Simulation summary

| Formula | Space group | Case | Theory | Result |
|---|---|---|---|---|
| orthorhombic Ta₅O₁₁Cl₂ | Amm2 | scheme: MBD-FI, parts: layers | HSE06 without dispersion (on r2SCAN+D4's structures) | exfoliation energy in HSE06 without a dispersion term -1.0 meV/Å² |
| rhombohedral tantalum vanadium gold carbide (Ta₂VAu₂C₂) | R3̄m | (0001) surface | r2SCAN meta-GGA | surface energy 1.10 J/m2 |
| orthorhombic strontium zinc germanide (Sr₄Zn₂Ge) | Pnma | - | r2SCAN meta-GGA | formation energy -0.37 eV/atom |
| hexagonal hafnium manganese antimonide (Hf₅MnSb₃) | P6₃/mcm | - | r2SCAN meta-GGA | volume 20.3 Å³/atom |